DFT results

Si: silicon with 2 P added and 3 Si removed, structure 08a098
functional: PBEsol
E_rel (start = 0): 0.96 eV

IrB2 (C2/m)
functional: r2SCAN+rVV10
mass density: 12.57 g/cm^3
atomization energy per atom: 6.78 eV/atom
total DOS at the Fermi energy: 0.34 per eV per atom

CN/Si2/H stack (1.5E13 electrons/cm²)
functional: LDA (rigid bands)
Stark shift of Eg: 10 meV
gate bias: -2.38 V
capacitive effective thickness: 1.73 nm

PtPdGe (Pnma)
functional: DFT-r2SCAN
net magnetic moment μ: 0.0 μB per atom